DFT results

According to r²SCAN+SOC, the (101) surface of Ta$_2$Al (I4/mcm) (13.9 Å thick) has a workfunction of 4.16 eV.
According to DFT-r2SCAN, Te$_{\mathrm{i}}^{0}$ in La$_5$Ge$_2$Te (Fmmm) (32 atoms per supercell) has a density of states within about 0.4 eV of the Fermi energy of 0.820 states/eV per atom.
At the DFT-PBEsol level, the (101) surface of TlSe-type KInS2 (I4/mcm) (12.6 Å film) shows an E$_{vac}$ − E$_{VBM}$ of 4.67 eV.
According to HSE03, Hg$_2$STe (I$\bar{4}$2d) has a theoretical gap between the highest occupied and lowest unoccupied levels of 0.000 eV.
According to DFT-HSE06, Mn$_3$B$_2$ (P4/mbm) (remark: doubtful: it includes the strain energy of another functional's geometry) has an E$_{form}$ of 0.30 eV per atom.
According to GAM, Cu$_2$Ag$_2$TiTe$_4$ (C2) has an E$_{form}$ of -0.11 eV per atom.
At the r²SCAN+D3(BJ)-ATM level, the (111) surface of Pd$_6$Zn$_2$B (Fm$\bar{3}$m) (9.1 Å thick) (remark: doubtful) shows a density of states within about 0.2 eV of the Fermi energy of 0.233 states/eV per atom.
At the DFT-PBEsol level, Ti$_{\mathrm{W}}$ in WMo$_5$Al$_2$ (P$\bar{4}$m2) (1 of 4 replaced) shows a density of states within about 0.4 eV of the Fermi energy of 0.423 states/eV per atom.
At the HISS level, a 2D form of SnGeO$_3$ (R$\bar{3}$) (1 ML) shows a theoretical bandgap of 5.12 eV.
At the HLE17 level, Te$_{\mathrm{Br}}$ in Ba$_2$P$_7$Br (P2$_1$/m) (1 of 4 replaced) shows a theoretical largest E$_g$ near the Fermi energy of 1.873 eV and a theoretical gap between the highest occupied and lowest unoccupied levels of 0.000 eV.
According to DFT-HSE06, a neutral In-on-Al antisite in InAlB2P4 (Pmm2) (32-atom cell, from the pure elements) (remark: doubtful: it includes the strain energy of another functional's geometry) has a defect formation energy of 1.35 eV.
According to vdW-DF3-opt1, Al$_2$AsSb (P3m1) has a theoretical lowest direct bandgap of 0.500 eV.
At the PET-OMat-S (machine-learned potential) level, MoNiAs (P$\bar{6}$2m) shows a stiffness matrix element C44 of 81.16 GPa, an isotropic Poisson ratio (VRH) of 0.333, a v$_L$ (polycrystal) of 5.602 km/s, a v$_t$ (polycrystal) of 2.802 km/s and a Debye characteristic temperature from elastic data of 391.4 K.
According to r²SCAN+rVV10, a 2D form of Pt$_3$SeS$_5$ (Cm) (1 ML) (remark: doubtful) has an electron affinity (EA) of 4.39 eV.
At the DFT-PBEsol level, SrRhO6I (P312) shows a Debye characteristic temperature from elastic data of 400.4 K.
According to DFT-r2SCAN, Te$_{\mathrm{P}}$ in Y$_2$Rh$_5$P$_2$ (P4/mmm) (1 of 8 replaced) has a cell parameter a of 4.131 angstrom, a c of 8.709 angstrom, a mean dopant-site bond length (CN = 5) of 2.615 angstrom and a volumetric strain based on volume per atom of 3.002 %.
At the TM level, ScCr$_2$Te$_4$ (C2/m) shows a theoretical bandgap of 0.00 eV.
According to DFT-PBEsol, In$_{\mathrm{Ta}}$ in L21 TaCo$_2$Al (1 of 8 replaced) has a density of states within about 0.4 eV of the Fermi energy of 0.561 states/eV per atom, a spin polarization near the Fermi level of 1.63 %, a net μ$_{spin}$ per cell of 13.34 μB and a maximum local spin moment of 0.936 μB.
At the WC level, Ga$_{\mathrm{Sn}}$ in Sr$_2$SnO$_4$ (Cmce) (1 of 4 replaced) (remark: doubtful: it includes the strain energy of another functional's geometry) shows a substitution energy E$_{sub}$ of 1.01 eV.
At the SG4 level, Cl$_{\mathrm{P}}$ in TiPt$_5$P (P4/mmm) (1 of 4 replaced) shows a density of states within about 0.4 eV of the Fermi energy of 0.527 states/eV per atom.
At the DFT-r2SCAN level, the (100) surface of TiPtPdAu (I-4m2) (3.9 Å film) shows a workfunction of 5.11 eV.
At the DD-r²SCANH level, Ba$_2$Ca$_2$Ag$_4$TeS$_3$F$_4$ (I4mm) shows a theoretical bandgap of 2.49 eV.
At the MACE-MPA-0 (machine-learned potential) level, Ti$_{\mathrm{Sc}}$ in Sc$_2$CdSe$_4$ (I4$_1$/amd) (1 of 8 replaced) shows a substitution energy E$_{sub}$ of 1.72 eV.
According to DFT-PBEsol, Vac$_{\mathrm{Au}}^{0}$ (next to 10 Au and 2 Cu) in Au$_5$Cu (P$\bar{6}$2m) (36-atom supercell, Cu-rich conditions) has a defect formation energy of 0.66 eV.
At the DFT-HSE06 level, CrRh$_8$ (I4/mmm) shows a density of states within about 0.2 eV of the Fermi energy of 0.682 states/eV per atom.
At the DD-r²SCANH level, Zn$_{\mathrm{Cd}}$ (site 3 of 3) in MgCd$_6$Te$_7$ (Cm) (1 of 12 replaced) shows a theoretical largest E$_g$ near the Fermi energy of 1.951 eV and a theoretical gap between the highest occupied and lowest unoccupied levels of 1.951 eV.
According to DFT-HSE06, the (100) surface of Cs2CdGeTe4 (I-42m) (9.0 Å film) has an E$_{surf}$ of 0.15 J m⁻².
At the r²SCANh level, CuAgHgSiS$_4$ (Pc) shows a theoretical bandgap of 1.48 eV.
At the DFT-HSE06 level, the (001) surface of TaNi$_4$P$_2$ (P4$_2$/mnm) (3.5 Å thick) (remark: doubtful: it includes the strain energy of another functional's geometry) shows an E$_{surf}$ of 2.04 J m⁻².
At the r²SCAN+D3(BJ)-ATM level, P$_{\mathrm{O}}$ (site 2 of 4) in TiO$_2$(B) (C2/m) (1 of 24 replaced) shows a net μ$_{spin}$ per cell of 1 μB and a maximum local spin moment of 0.374 μB.
According to LDA+U, CaTiPbO5 (P-1) has a conduction-band effective mass of 0.42 m_0.
At the DFT-PBEsol level, MnAu$_{12}$Cu$_3$ (P4/mmm) (remark: doubtful) shows a density of states within about 0.4 eV of the Fermi energy of 0.364 states/eV per atom.